Computed values

Formula	Space group	System	Theory	Remark	Result
otherwise H-covered Si(001) with a (2×1) reconstruction	-	reaction SiHCl3(g) → SiHCl2* + Cl* (dissociative adsorption; SiHCl2 goes to the Si atom and Cl to the Sb atom) at the two atoms of one dimer (bare Si and bare Sb), A = 2.36 nm² per surface cell	r²SCAN+rVV10	other bonds change too; the surface rearranged as it relaxed	zero-point correction to the activation barrier (from the start of the path) -0.04 eV; zero-point correction to the transition-state energy (relative to the separated reactants) -0.04 eV; zero-point correction to the reaction energy (from the separated reactants to the product) 0.00 eV
ZnTe	-	Sn atom occupying a Te lattice site (SnTe)	r²SCAN+rVV10	-	Bader charge of the Sn atom (defect charge +1) 0.06 e; Bader charge of the Sn atom (defect charge -1) -0.17 e; Bader charge of the Sn atom (defect charge -2) -0.23 e
gas-phase dissociation RhCp(C2Me2) → RhCp + MeC≡CMe	-	C2Me2: 2-butyne	ωB97M-V//ωB97X-D3(BJ)	not checked against measurements	bond dissociation energy at 0 K 2.29 eV
pristine Ru(0001)	-	AlCl3 adsorbed on a full inhibitor layer of aniline (bound by aniline → C6H6N* + ½ H2; 1.9 per nm²), A = 1.57 nm² per cell	r²SCAN+rVV10	-	shortest distance from the molecule's Cl to the surface's Ru 2.54 Å; shortest distance from the molecule's Al to the surface's Ru 2.46 Å; height of the precursor's Al above the undisturbed layer's top heavy atom 0.0 Å; net Bader charge of the adsorbed molecule -0.10 e
Si3N4 in the amorphous state	-	reaction Si-N + NH3 → Si-NH2 + H-N of one molecule with one Si-N bond, in the reaction product formed at one typical 1.84 Å bond, where the attacked Si had 4 N ligands and the departing N bound 3 Si at 102° and 118° to that bond	r²SCAN+rVV10	a learned potential made the glass; other bonds change too	Bader charge of the attacked Si 3.10 e; Bader charge of the leaving N -1.89 e; Bader charge of the molecule's N -1.70 e; Bader charge of the transferred H 0.37 e
Si(100) 2×1 with both atoms of every dimer bearing one F	-	etch step F(g) → F (on its neighbour Si), with the surface's Si-Si parted (the first reaction of F• near the Si-Si back bond of (*Si)2SiF2; once the site has reacted with 1 F2), surface area of 1.18 nm² per cell	HSE06-D3(BJ)//r²SCAN+rVV10 with a CCSD(T) cluster correction	not checked against measurements	reaction energy (from the separated reactants to the product) -2.89 eV
gas-phase ligand exchange Hf(N(CH3)2)4 + BH3 → HfH(N(CH3)2)3 + BH2N(CH3)2	-	-	ωB97X-D3(BJ)	-	Hf-H distance (new bond in the first product) 1.90 Å; Hf-H Mayer bond order (new bond in the first product) 0.98; Hirshfeld charge on the Hf in the first product 0.61 e; B-N distance (new bond in the second product) 1.39 Å; B-N Mayer bond order (new bond in the second product) 1.45; Hirshfeld charge on the B in the second product 0.10 e
native oxide of tungsten, modeled as amorphous WO3 with 4.1 OH per nm²	-	MoCl5 adsorbed on a full inhibitor layer of butanethiol (bound by BuSH + OH* → C4H9S* + H2O; 4.1 per nm²), 1.46 nm² surface unit cell, gas-phase pressure of 10 Pa	transition-state theory on HSE06-D3(BJ)//r²SCAN+rVV10	not checked against measurements; one patch of a glass that a learned potential made; with estimated vibrations	log10 of the equilibrium fractional coverage by the intact molecule, ignoring reactions (400 °C) -7.5
self-trapped holes (a peroxide at charge +2) in amorphous InGaZnO4 (cooled at 3 K/ps)	-	on atoms within a few Å of an O site at the top of the valence band, originally bonded to Zn at 1.89 Å, Zn at 1.94 Å, Zn at 1.99 Å, Zn at 2.10 Å, Fermi level at the conduction band minimum, against the perfect film	HSE06 (relaxed in HSE06)	a learned potential made the glass; not checked against measurements, and a related check on crystals missed; one site in one model	formation energy (charge +2) 2.96 eV
breakup of the free negative ion SiOBr⁻ into SiO⁻ and Br fragments	-	-	ωB97M-V//ωB97X-D3(BJ)	not checked against measurements	dissociation energy at 0 K 4.37 eV
gas-phase dissociative ionization e⁻ + TaCl2(OMe) → TaCl2⁺ + OCH3 + 2 e⁻	-	-	B2GP-PLYP-D3(BJ)//ωB97X-D3(BJ)	not checked against measurements	thermochemical threshold energy at 0 K 12.89 eV
layered hexagonal (held flat) GaN with Zn on 8.33% of the cation sites and O on 8.33% of the anion sites	-	stress-free, one quasi-random Ga44Zn4N44O4 cell	r2SCAN meta-GGA	not checked against measurements	lattice constant a 3.308 Å; lattice constant c 4.745 Å
gaseous ZrCl3(NiPr2)	-	-	PBE0-D3(BJ)	-	shortest Zr-Cl distance (centre to ligand) 2.345 Å; longest Zr-Cl distance (centre to ligand) 2.361 Å; Zr-N distance (centre to ligand) 1.967 Å; intrinsic atomic orbital charge on the central Zr 1.27 e; Bader charge on the central Zr 2.35 e
amorphous In-Ga-Zn oxide (In:Ga:Zn = 1:1:4)	-	Ga atom (bonded to 4 O at 1.81 to 1.87 Å) (the lower in coupling of 2 such), defect-free, quenched sample 3	r2SCAN meta-GGA	such values missed their lab check; a learned potential made the glass	quadrupole coupling C_Q of ⁷¹Ga -10.9 MHz; field-gradient asymmetry η 0.55
wurtzite GaN	P63mc	Si on N's site, charge 0, spin 1/2, about C1 symmetry, nucleus: Ga with 4 N at 1.93 to 1.95 Å, 4.94 Å from the atom with the most spin	r²SCAN on HSE06 geometries	the isotropic part lacks core polarization; in a test radical the isotropic part was over 25% off the all-electron value	isotropic ⁶⁹Ga hyperfine coupling a 25.8 MHz; axial ⁶⁹Ga hyperfine coupling b (A∥ = a + 2b) 3.13 MHz
the 180° domain wall on (10-10) in wurtzite Al0.250In0.750N	-	the zigzag inversion boundary IDB*, one random arrangement of 216 sites	PBEsol on r²SCAN+rVV10 geometries	not checked against measurements	wall energy 225 mJ/m²; mean barrier for the wall to move one step, held flat 430 mJ/m²
wz-BeO with a cation-site Zn concentration of 50%	-	fully relaxed Be24Zn24O48 supercell, one special quasi-random structure	r2SCAN meta-GGA	not checked against measurements	longitudinal sound speed along c at open circuit 8.01 km/s
Sr-substituted polar orthorhombic ZrO2 with Sr on 3.12% of cation sites and 1.56% of the O sites vacant to compensate it	-	biaxially strained (-3%) (001) film, single Zr31SrO63 SQS, coherent polarization reversal by exchange of the polar and nonpolar spacer layers	r²SCAN+rVV10	-	mean travel of the anions relative to the cations 0.585 Å; effective charge of an anion over its travel -2.08 e
pristine Cu(111)	-	tricarbonyl(trimethylenemethane)ruthenium adsorbed on a full inhibitor layer of pyridine (bound by pyridine → C5H4N* + ½ H2; 4.7 per nm²), less one molecule per cell,, 1.48 nm² surface unit cell, gas-phase pressure of 10 Pa	transition-state theory on r²SCAN+rVV10	not checked against measurements; with estimated vibrations	log10 of the equilibrium fractional coverage by the intact molecule, ignoring reactions (250 °C) -8.8
Ag_5/ZrN(100) (clean surface)	-	best structure from the search, no reaction with the substrate	r²SCAN+rVV10	this method missed its lab check; a larger cell may hold a lower, longer shape	binding energy per atom against isolated adatoms (positive if bound) 0.35 eV; energy to detach one atom as an isolated adatom 0.46 eV; energy per atom relative to the bulk metal 0.70 eV; binding energy per atom against free atoms (positive if bound) 2.47 eV; energy to split into adsorbed clusters of 3 and 2 atoms 0.95 eV
the gas-phase ion-pair formation e⁻ + FeBr(CO) → Fe(CO)⁺ + Br⁻ + e⁻	-	-	PBE0-D3(BJ)//ωB97X-D3(BJ)	not checked against measurements	thermochemical threshold energy at 0 K 7.73 eV
a free-standing (001) film of 6 cation layers cut from tetragonal (P42/nmc) Hf0.5Zr0.5O2	-	indexed on a 3.6 × 3.6 × 5.2 Å cell, Hf and Zr in alternate planes, 2×1 cell, bare	one-shot HSE06 on r²SCAN+rVV10 orbitals and geometries	not checked against measurements; it may have no barrier to the lower form; only metastable	surface energy (mean of both faces) 1.3 J/m2; energy relative to the bulk monoclinic (P21/c) phase 471.4 meV per cation
CoSi2	Fm-3m	free-standing (111) nanofilm (thickness 3.07 nm), 30-atomic-layer slab, both surfaces Si-terminated, unrelaxed spacing of 0.77 Å to the subsurface Co layer, ordered H adlayer (8.2 atoms/nm²) on the top surface, T = 300 K, transport along [1-21]	RPBE on rescaled r²SCAN geometries	not checked against measurements	ballistic conductance per width (Fermi level shifted by -0.2 eV) 29.6 G₀/nm; ballistic conductance per width (Fermi level shifted by -0.1 eV) 28.2 G₀/nm; ballistic conductance per width (Fermi level shifted by +0.1 eV) 26.8 G₀/nm; ballistic conductance per width (Fermi level shifted by +0.2 eV) 25.5 G₀/nm
silicon (space group Fd-3m) with a substitutional bismuth concentration of 1.5×10²¹ atoms/cm³ (3.12 at.%)	-	without spin-orbit coupling, periodic arrangement of neutral dopant atoms, undoped bulk r2SCAN cell dimensions	HSE06 on r²SCAN geometries	not checked against measurements	dopant scattering potential for electrons (rms matrix element times cell volume, between states 1.15 Å⁻¹ apart and 0.13 eV from the band edge) 62 eV Å³
amorphous mixed oxide of indium, gallium and zinc in the atomic proportions 1:3:2	-	O atom (bonded to 1 In and 2 Ga at 1.81 to 2.09 Å), melt-quench model no. 4, without defects	r2SCAN meta-GGA	such values missed their lab check; a learned potential made the glass	quadrupole coupling C_Q of ¹⁷O 5.91 MHz; field-gradient asymmetry η 0.46
pristine Pt(111)	-	reaction MoO2Cl2 → MoO2Cl* + Cl* at a full inhibitor layer of acetylacetone (enol) (bound by Hacac → C5H7O2* + ½ H2; 2.4 per nm²), A = 1.67 nm² per cell	r²SCAN+rVV10	an unconfirmed saddle; the inhibitors move aside, over an unknown barrier	Bader charge of the reacting Mo atom at the transition state 2.19 e; Bader charge of the reacting Cl atom at the transition state -0.47 e
amorphous mixed oxide of indium, gallium and zinc in the atomic proportions 2:2:1	-	In atom (neighbours O at 2.09, 2.14, 2.17, 2.20 and 2.39 Å; nearest metal Ga at 3.08 Å; 3.12 Å from the defect) at interstitial H (charge +1; as a hydroxyl; nearest metals Ga at 2.5 Å, Ga at 2.5 Å, In at 2.6 Å, Ga at 2.7 Å and In at 3.1 Å)	HSE06 ΔSCF on r²SCAN geometries	not checked against measurements; a learned potential made the glass; without the cell's charged background, about 0.2 eV higher per unit of positive charge	core-level In 3d binding-energy shift (relative to its element's mean in the defect-free film) 0.75 eV
bixbyite In2O3	Ia-3	H atom occupying an O lattice site (HO), in the q = +1 charge state	HSE06 hybrid DFT	rough, as an atom is too loosely held to be harmonic	stretching force constant between H and In (the nearest In) 0.8 eV/Å²; stretching force constant between H and In (the 2nd nearest In) -0.3 eV/Å²; stretching force constant between H and In (the 3rd nearest In) -0.5 eV/Å²; stretching force constant between H and In (the 4th nearest In) -0.9 eV/Å²
the gas-phase oxidative addition CoCl2 + NH3 → CoH(NH2)Cl2	-	-	ωB97M-V on a saddle from the learned potential OrbMol-v2	not checked against measurements; DFT didn't confirm this saddle	transition-state electronic energy relative to the separated reactants (doublet path) 249.2 kJ/mol
MgO	-	C atom occupying an O lattice site (CO), q = +4, off-site relaxation to a geometry resembling C_i + neighboring vacancy, w/o free-carrier scattering	HSE06 (partly with r²SCAN force constants) + T-matrix and Boltzmann transport	the same calculation in r2SCAN missed its lab check on dopants that give free carriers; the defect's scattering is probably a little low	threshold defect concentration (lowering the lattice thermal conductivity at 300 K by 10%) 1.3e+19 cm⁻³; threshold defect concentration (lowering the lattice thermal conductivity at 300 K by 50%) 1.7e+20 cm⁻³
α-cristobalite SiO2(101) with 4.9 F per nm²	-	etch step (*O)2SiF2 + ClF3(g) → (*O)SiF3 + *OClF2 (ClF3 breaking the Si-O back bond; once the site has reacted with 1 HF), 1.63 nm² cell	transition-state theory on rev-vdW-DF2//r²SCAN+rVV10	r2SCAN+rVV10 missed its lab check on barriers; a lower path may exist	log10 of the rate of crossing the barrier in s⁻¹ (from the gas at 1 Torr, per free site, 25 °C) -9.2; log10 of the rate of crossing the barrier in s⁻¹ (from the gas at 1 Torr, per free site, 250 °C) -5.1; log10 of the rate of crossing the barrier in s⁻¹ (from the gas at 1 Torr, per free site, 600 °C) -2.7; log10 of the rate constant of crossing the barrier in s⁻¹ (from the adsorbed state, 25 °C) -1.7; log10 of the rate constant of crossing the barrier in s⁻¹ (from the adsorbed state, 250 °C) 3.7; log10 of the rate constant of crossing the barrier in s⁻¹ (from the adsorbed state, 600 °C) 6.6
reaction C2H3Cl(g) → CH2CCl(g) + H(g)	-	parent molecule: chloroethylene	PBE0-D3(BJ)//ωB97X-D3(BJ)	not checked against measurements	bond dissociation energy at 0 K 4.45 eV